First-principles data

According to optB88-vdW//r2SCAN+rVV10, the reaction C8H17S* + H* → OctSH at a full inhibitor layer of 1-octanethiol (bound by OctSH + OH* → C8H17S* + H2O; 4.2 per nm²) on amorphous HfO2 surface bearing 6.7 OH groups per nm² (in-plane cell area 1.19 nm²) (remark: r2SCAN+rVV10 missed its lab check on layers' densities and losses; one patch of a glass that a learned potential made) has an energy barrier to reaction of 0.61 eV, a ΔE_rxn to the adsorbed products of -0.34 eV, a reaction energy after desorption of the gaseous product of 1.56 eV and an E_des of the gaseous product of 1.90 eV.